Computed values

With r²SCAN+rVV10, we obtain for AlCl3 adsorbed on bare NiSi(010), in the setting Pnma, whose b is the shortest axis (coverage 0.89 per nm², intact) (remark: the thin slab distorts; the surface is metastable, as it has a lower form) a d_min(Al_ads-Si_surf) of 2.46 Å, a d_min(Cl_ads-Ni_surf) of 2.38 Å, a d_min(Cl_ads-Si_surf) of 2.29 Å and a maximum adsorption-induced Al–Cl bond length change of 0.243 Å. Calculations on LiTaO3 (lithium metatantalate) (R3c, #161) (LiNbO3-type crystal, [2-1-10] shear loading on (0001), cell otherwise free to relax) with r²SCAN (remark: not checked against measurements) yield a γ_eng at τ_peak of 14 %. Calculations on polar orthorhombic (Pca21) ZrO2 with V on 12.5% of the cation sites and compensating vacancies on 3.12% of the cation sites (stress-free, one quasi-random Zr27V4O64 cell) with GGA-PBEsol (remark: not checked against measurements; uncertain, as one strain is very soft) yield an arithmetic mean of the Voigt and Reuss bulk moduli of 164 GPa and a Hill shear modulus, GH of 72 GPa. Calculations on AlH3(N(CH3)3) adsorbed on the Ni (111) facet with rev-vdW-DF2 (remark: this method missed its lab check on binding energies) yield a Gibbs adsorption energy within the harmonic approximation at 200 °C and 10 Pa of -1.65 eV, a Gibbs adsorption energy within the harmonic approximation at 300 °C and 10 Pa of -1.39 eV and a Gibbs adsorption energy within the harmonic approximation at 400 °C and 10 Pa of -1.13 eV. With optB88-vdW//rev-vdW-DF2, we obtain for splitting of adsorbed cyclo[CH(SiCl2)CHCHCHCH] into adsorbed Cp and adsorbed SiCl2 on the Si-terminated (110) facet of Mo3Si (remark: the same calculation in rev-vdW-DF2 missed its lab check; the barrier may be far too high, as the path may not begin at the reactant's lowest pose) an activation energy from the adsorbed reactant of 0.93 eV. Calculations on the gas-phase ligand exchange SiH2I2 + SiH2Cl2 → SiH2ClI + SiH2ClI with transition-state theory with Eckart tunneling on PBE0-D3(BJ)//ωB97X-D3(BJ) (remark: not checked against measurements) yield a log10(k∞/cm³ molecule⁻¹ s⁻¹) at 100 °C of -33.7, a log10(k∞/cm³ molecule⁻¹ s⁻¹) at 200 °C of -29.7, a log10(k∞/cm³ molecule⁻¹ s⁻¹) at 300 °C of -27.1 and a log10(k∞/cm³ molecule⁻¹ s⁻¹) at 400 °C of -25.2. Calculations on the elementary step SiF3CH3* → CH3* + SiF3* on Si-terminated PtSi(011) (b < a < c setting) with r²SCAN+rVV10//rev-vdW-DF2 (remark: the same calculation in rev-vdW-DF2 missed its lab check) yield an activation energy from the adsorbed reactant of 1.57 eV and a transition-state energy relative to the gas-phase reactant of 1.22 eV. With rev-vdW-DF2, we obtain for Fe_5 cluster on 1L-MoS2 (without surface reaction) (remark: the same calculation in r2SCAN+rVV10 missed its lab check; rests on an intact structure that is metastable against reacting with the surface; the flat form isn't level) an energy of the heaped or upright form less the flat-lying form of -1.03 eV. Calculations on the reaction Ta(CH3)3Cl2* → Ta(CH3)3Cl* + Cl* on N-terminated ε-TaN(10-11) with harmonic transition-state theory on rev-vdW-DF2 (remark: this method missed its lab check on barriers; it probably has a faster way to split) yield a log10 kf(200 °C) in s⁻¹ of 10.4, a log10 kf(300 °C) in s⁻¹ of 10.8, a log10 kf(400 °C) in s⁻¹ of 11.1, a common logarithm of the rate constant of the back reaction in s⁻¹ per site, at 300 °C and unit coverages of -1.7 and a log10 of the reactive sticking coefficient at 300 °C of 0.0. With r²SCAN with half a core hole, we obtain for an O atom (neighbours Ga at 1.81 Å (which has 4 O), Zn at 1.92 Å (4 O), In at 2.23 Å (5 O); 3.45 Å from the defect) at an O vacancy (charge 0; the missing O was bonded to 2 In and 2 Zn; nearest metals In at 1.7 Å, In at 2.2 Å, Zn at 2.2 Å, Zn at 2.6 Å and In at 3.4 Å) in amorphous In-Ga-Zn oxide (In:Ga:Zn = 4:2:3) (1 eV broadening, energy scale calibrated to ZnO's measured peak) (remark: such values missed their lab check; a learned potential made the glass) an O K-edge absorption threshold (taken at a cross-section of 0.25 Mb) of 531.48 eV, a centroid energy of the O K-edge absorption spectrum between 528 and 548 eV of 538.76 eV, an O K-edge XAS peak position (1st of 3 peaks) of 536.1 eV, a position of the 2nd of 3 oxygen K-edge absorption peaks of 542.8 eV and an O K-edge XAS peak energy E_peak (3rd of 3) of 545.7 eV. With HSE06 on r²SCAN geometries, we obtain for a Zn atom (bonded to 4 O at 1.92 to 2.08 Å) in amorphous indium gallium zinc oxide with an atomic ratio of In:Ga:Zn = 1:3:2 (non-defective cell, melt-quench realization 1) (remark: such values missed their lab check; a learned potential made the glass) a ⁶⁷Zn C_Q of 23.6 MHz. Calculations on aqueous-phase [MnF3(H2O)3] (octahedral geometry, quintet state) with ωB97M-V/SMD//B3LYP-D4 with 12 explicit outer waters yield a net intrinsic atomic orbital charge of the outer-sphere water molecules of 0.15 e. With LAK on r²SCAN geometries, we obtain for an O atom (bonded to 1 In, 1 Ga and 2 Zn; 2.90 Å from the defect) at an O vacancy holding one H (charge -1; as H on metal; the missing O was bonded to 1 Ga and 2 Zn; nearest metals Ga at 1.7 Å, Zn at 1.9 Å, Zn at 2.1 Å, Ga at 3.2 Å and Ga at 3.6 Å) in a-InGaZnO4 (remark: such values missed their lab check; a learned potential made the glass; it may ionize in a larger cell; metals trap two of the electrons, and in HSE06 such forms are almost never as stable as charge +1) a ¹⁷O NMR quadrupolar coupling parameter C_Q of -2.47 MHz. With r²SCAN-D4/SMD//B3LYP-D4, we obtain for the aqueous cleavage of the B-O bond of [B(OH)F2-OSiH3]⁻ (a cluster model of borosilicate glass) by acid hydrolysis with H3O⁺ (3 further explicit waters, etchant at 1 mol/L, dissociative path) (remark: this method missed its lab check; no saddle was found, so a constrained structure stands in for it) a Gibbs energy at 25 °C of the second transition state, where the boron–oxygen bond forms, referenced to infinitely separated reactants of 49.8 kJ mol⁻¹. With optB88-vdW//r²SCAN+rVV10, we obtain for the reaction O-H* + Ru(EtCp)(dmpd) → O-Ru(dmpd)* + EtCpH (Ru(EtCp)(dmpd) = (2,4-dimethylpentadienyl)(ethylcyclopentadienyl)ruthenium) on amorphous HfO2 with 6.7 OH/nm² (cell footprint 1.19 nm²) (remark: not checked against measurements; one patch of a glass that a learned potential made) a reaction energy with the products still adsorbed, referenced to the separated reactants of -0.29 eV, an overall reaction energy, separated reactants to separated products of 0.54 eV and a product desorption energy of 0.83 eV. With r²SCAN+rVV10, we obtain for a shorted MFM stack of TiN(110)/o-Hf0.5Zr0.5O2(001) (Pca21)/TiN(110) (8 cation planes thick, ordered alloy, rock-salt TiN strained to fit the film, abrupt single-domain model, polarization counted from cubic fluorite, at the interface that the polarization points away from) (remark: not checked against measurements; the film reconstructed here) an areal number density of film O to electrode Ti contacts of 15.1 per nm², a minimum d(O–Ti) across the interface (film O, electrode Ti) of 2.01 Å, an average contact length d_avg from oxygen in the film to titanium in the electrode of 2.09 Å, an areal number density of film Zr to electrode N contacts of 3.8 per nm², a minimum d(Zr–N) across the interface (film Zr, electrode N) of 2.24 Å and an average contact length d_avg from zirconium in the film to nitrogen in the electrode of 2.44 Å. Calculations on F on C's site next to a vacancy of Si in 4H-SiC (P63mc) (4H polytype, charge +1, spin 1, on the hexagonal site of Si and the quasi-cubic site of C, about Cs symmetry, nucleus: Si with 4 C at 1.83 to 1.91 Å, 1.83 Å from the atom with the most spin, mean of 2 alike, the lower in isotropic coupling's size of 2 such) with r²SCAN on HSE06 geometries (remark: the isotropic part lacks core polarization) yield a ²⁹Si isotropic hyperfine coupling constant of 11.8 MHz and a ²⁹Si anisotropic HFCC A_aniso (A∥ = A_iso + 2A_aniso) of -0.27 MHz. With r²SCAN, we obtain for H interstitial in amorphous In-Ga-O (In:Ga = 3:1) (over 32 sampled electron-trap-capable sites, EC − EF = 0 eV) (remark: a learned potential made the glass) a fraction of sites with stable charge state +1 of 100 %. With RPBE ΔSCF on r²SCAN+rVV10 geometries, we obtain for a Si atom (in Cl3Si; bonded to 3 Cl, and to Rh of the surface) of reacted SiCl4 (split into Cl3Si (on Rh) and Cl (on Rh)) on bare Rh(111) (coverage 1.01 per nm²) (remark: not checked against measurements; other products may be lower) a silicon 2p3/2 core-electron binding energy shift (ΔCEBE) from Si bonded to 4 Cl in gaseous SiCl4, after addition of the work function of the surface without adsorbate of -3.58 eV. With PBE0-D3(BJ)//ωB97X-D3(BJ), we obtain for the gas-phase abstraction Ru(PhEt)(chd) + H → Ru(cyclo[C(CH2CH2)CHCHCHCHCH])(chd) + H2 (PhEt: ethylbenzene, chd: 1,3-cyclohexadiene) (remark: the same calculation in ωB97M-V missed its lab check on activation energies) a doublet TS enthalpy relative to isolated reactants (T = 298 K) of 26.7 kJ mol⁻¹. Calculations on the reaction Ru(acac)2(CO)2* → Ru(acac)2(CO)* + CO* on Ru(0001) precovered with 7.5 H per nm² (1.59 nm² cell, acac: acetylacetonate) with RPBE//rev-vdW-DF2 (remark: any barrier to entering the layer is left out) yield a transition-state energy relative to the gas-phase reactant of 1.05 eV. With r²SCAN+rVV10, we obtain for wurtzite-type AlN with gadolinium substituted on 41.7% of the cation sites (fully relaxed, single Al28Gd20N48 SQS) an effective coordination number (ECN) of Al of 3.9, an average bond distance of Al to its bonded neighbors of 1.930 Å, an effective coordination number (ECN) of Gd of 4.0, an average bond distance of Gd to its bonded neighbors of 2.263 Å, an effective coordination number (ECN) of N of 3.2 and an average bond distance of N to its bonded neighbors of 1.994 Å. With rev-vdW-DF2, we obtain for H2 adsorbate on the clean (111) surface of platinum (coverage 0.94 per nm², reacted: split into 2 × H (on Pt), 1 H-H bond opened) (remark: the same calculation in r2SCAN+rVV10 missed its lab check; other products may be lower) a reactive adsorption energy from the gas (negative if exothermic) of -0.90 eV. Calculations on the Si/Ti-terminated (131) surface of C54-type TiSi2 with an adsorbed NH layer (lattice constants a < b < c) (1.11 nm² of surface per periodic cell) with r²SCAN+rVV10//rev-vdW-DF2 (remark: not checked against measurements; the surface itself rearranges; at best metastable in rev-vdW-DF2; a forced packing, past saturation) yield a mean reaction energy per adsorbate for forming the adlayer from NH3(g) and H2(g), at 17.2 nm⁻² of -0.29 eV.